Calculated properties

When CHCCCH* dissociation to CHCCC* + H* at the (321) surface of molybdenum is calculated with optB88-vdW//rev-vdW-DF2 (remark: not checked against measurements), the reaction energy at infinite separation of the adsorbed species is -0.27 eV.
When the surface reaction CH₂C(O)CHCHC(CC)CC(ads) + O(ads) → CH₂C(O)CHCC(CC)CC(ads) + OH(ads) on Ru(101̄1) is calculated with rev-vdW-DF2 (remark: not checked against measurements), the reaction energy at infinite separation of the adsorbed species is 0.66 eV.